Calculated properties

compound, system, functional, remark, Cl-Al separation at the saddle point (bond formed in the reaction) [Å], Sn-F separation at the saddle point (bond formed in the reaction) [Å], "tin-chlorine distance in the transition-state geometry, for the bond that breaks [Å]", "fluorine-aluminum distance in the transition-state geometry, for the bond that breaks [Å]", lower-bound estimate of the imaginary harmonic frequency at the transition state [1/cm]
non-crystalline AlOF, "ligand transfer F* + SnCl4 → Cl* + SnFCl3, which hands Cl to a top Al atom (originally bonded to 4 F and 2 O), 1.39 nm² supercell", r²SCAN+rVV10, one site of one small amorphous model; the starting site has a lower form, 2.31, 2.02, 3.97, 1.82, 50